Computed values

r2SCAN gives tetragonal Y2Pt4GaSn3 [P-4m2] a n(Ga 4p) per atom summed over filled states of 2.3, a mean energy of the filled gallium 4p states measured from the Fermi level of -3.58 eV, a n(Sn 5s) per atom summed over filled states of 1.3, a mean energy of the filled tin 5s states measured from the Fermi level of -8.39 eV, a n(Sn 5p) per atom summed over filled states of 2.8 and a mean energy of the filled tin 5p states measured from the Fermi level of -3.77 eV. r2SCAN gives cubic YMgRhAu [F-43m] a n(Y 4d) per atom summed over filled states of 2.3, a mean energy of the filled yttrium 4d states measured from the Fermi level of -2.81 eV, a n(Rh 4d) per atom summed over filled states of 8.7, a mean energy of the filled rhodium 4d states measured from the Fermi level of -1.97 eV, a n(Au 5d) per atom summed over filled states of 9.6 and a mean energy of the filled gold 5d states measured from the Fermi level of -5.23 eV. r2SCAN gives orthorhombic La2Pd9Al [Cmmm] a n(Al 3p) per atom summed over filled states of 2.0 and a mean energy of the filled aluminum 3p states measured from the Fermi level of -3.29 eV. r2SCAN gives orthorhombic LaAu5Ge2 [Immm] a n(Ge 4s) per atom summed over filled states of 1.6, a mean energy of the filled germanium 4s states measured from the Fermi level of -9.14 eV, a n(Ge 4p) per atom summed over filled states of 3.1 and a mean energy of the filled germanium 4p states measured from the Fermi level of -3.81 eV. r2SCAN gives tetragonal Cs2RbPa2O7 [I4/mmm] a n(Cs 5p) per atom summed over filled states of 5.9, a mean energy of the filled cesium 5p states measured from the Fermi level of -6.86 eV, a n(Rb 4p) per atom summed over filled states of 5.9, a mean energy of the filled rubidium 4p states measured from the Fermi level of -8.99 eV, a n(Pa 6d) per atom summed over filled states of 1.7 and a mean energy of the filled protactinium 6d states measured from the Fermi level of -2.58 eV. r2SCAN predicts that tetragonal Ru2ZrSn [P4/mmm] has a n(Ru 4d) per atom summed over filled states of 7.5, a mean energy of the filled ruthenium 4d states measured from the Fermi level of -2.78 eV, a n(Zr 4d) per atom summed over filled states of 2.9, a mean energy of the filled zirconium 4d states measured from the Fermi level of -3.33 eV, a n(Sn 5s) per atom summed over filled states of 1.2 and a mean energy of the filled tin 5s states measured from the Fermi level of -9.12 eV. r2SCAN gives orthorhombic Pd8Bi2S [Immm] a n(Pd 4d) per atom summed over filled states of 9.3, a mean energy of the filled palladium 4d states measured from the Fermi level of -2.78 eV, a n(Bi 6s) per atom summed over filled states of 1.7, a mean energy of the filled bismuth 6s states measured from the Fermi level of -11.33 eV, a n(Bi 6p) per atom summed over filled states of 3.1 and a mean energy of the filled bismuth 6p states measured from the Fermi level of -4.18 eV. r2SCAN predicts that monoclinic NbPd2Au6 [C2/m] has a n(Nb 4d) per atom summed over filled states of 4.2, a mean energy of the filled niobium 4d states measured from the Fermi level of -3.09 eV, a n(Pd 4d) per atom summed over filled states of 9.3, a mean energy of the filled palladium 4d states measured from the Fermi level of -2.98 eV, a n(Au 5d) per atom summed over filled states of 9.7 and a mean energy of the filled gold 5d states measured from the Fermi level of -4.64 eV. r2SCAN gives monoclinic Ac2PaNpN6 [P2_1/c] a n(Ac 6d) per atom summed over filled states of 1.2, a centroid of the occupied Ac 6d PDOS (E_VBM = 0) of -2.62 eV, a n(Ac 5f) per atom summed over filled states of 0.4, a centroid of the occupied Ac 5f PDOS (E_VBM = 0) of -2.24 eV, a n(Pa 6d) per atom summed over filled states of 1.9 and a centroid of the occupied Pa 6d PDOS (E_VBM = 0) of -3.16 eV. r2SCAN gives trigonal Mg10In6Ga [P-31m] a n(Ga 4p) per atom summed over filled states of 2.8 and a mean energy of the filled gallium 4p states measured from the Fermi level of -2.52 eV. r2SCAN predicts that tetragonal Mg3NiPd12 [P4/mmm] has a n(Ni 3d) per atom summed over filled states of 8.7, a mean energy of the filled nickel 3d states measured from the Fermi level of -1.93 eV, a n(Pd 4d) per atom summed over filled states of 9.4 and a mean energy of the filled palladium 4d states measured from the Fermi level of -2.64 eV. r2SCAN gives orthorhombic K2PbF4 [Pbam] a n(K 3p) per atom summed over filled states of 6.0, a centroid of the occupied K 3p PDOS (E_VBM = 0) of -11.30 eV, a n(Pb 6s) per atom summed over filled states of 1.9, a centroid of the occupied Pb 6s PDOS (E_VBM = 0) of -4.85 eV, a n(Pb 6p) per atom summed over filled states of 0.7 and a centroid of the occupied Pb 6p PDOS (E_VBM = 0) of -3.29 eV.